compound  symmetry  case  functional  remark  result  experiment
Si4CGe3  R3m  substitutional phosphorus on the silicon site (P_Si) (next to 1 C), 1 in 16  AM05  -  density of states within about 0.4 eV of the Fermi level 0.125 states/eV per atom  -
MoSi2C3  Imm2  -  DFT (PBE)  doubtful: it includes the strain energy of another functional's geometry  formation energy 0.22 eV/atom  -
Co5FeMn2  I4/mmm  -  MACE-MPA-0 (machine-learned potential)  -  elastic Debye temperature 439.5 K  -
SnPb4Se4Te  R3m  (11-20) surface, 8.7 Å film  PET-OMat-S (machine-learned potential)  -  surface energy 0.21 J/m2  -
GeSi2N4  Pm  neutral vacancy on the nitrogen sublattice (V_N) (site 1 of 8), 28-atom cell, from the pure elements  SevenNet-0 (machine-learned potential)  -  formation energy 3.88 eV  -
Sr3As4  Fdd2  (010) surface, 13.3 Å film  PBE+D3  -  ionization potential 3.37 eV  -
NbSe2  P63/mmc  -  r2SCAN meta-GGA  -  density of states within about 0.2 eV of the Fermi level 0.888 states/eV per atom  -
Al4AsP3  P-43m  -  MACE-MPA-0+D3(BJ) (machine-learned potential)  -  shear modulus (Hill average) 42.25 GPa; Young's modulus (Hill average) 111.2 GPa; highest zone-centre vibration of the computed cell 419.1 cm⁻¹; energy of mixing from AlP and AlAs in the F-43m structure 3.331 meV/atom; Poisson's ratio (Hill average) 0.315; Vickers hardness (empirical estimate) 6.380 GPa  -
NbAs2  C2/m  (100) surface, 4.1 Å film  AM05  -  work function 4.93 eV  -
Cs2O  R-3m  -  HSE06@PBE  -  calculated band gap 1.81 eV  band gap 2.0 eV
LaSi2NbO8  I-4m2  -  r2SCAN meta-GGA  doubtful  electron effective mass 5.81 m_e  -
Hg2CdSeTe2  P3m1  (11-20) surface, 9.2 Å film  HSE06 hybrid DFT  -  calculated smallest direct gap 1.539 eV  -
Ga2InP2As  Cm  (010) surface, 8.0 Å film  HSE06@PBE  -  calculated smallest direct gap 2.023 eV  -
chalcopyrite InCuS2  I-42d  (110) surface, 7.9 Å film  DFT (PBE)  -  electron affinity 4.44 eV  InCuS2 (chalcopyrite, I-42d): electron affinity 4.04 eV
InAlN2  P3m1  -  MACE-MPA-0 (machine-learned potential)  -  volume 13.2 Å³/atom  -
NbTa2C3  C2/m  (100) surface, 13.3 Å film  DFT (PBE)  -  work function 3.36 eV  -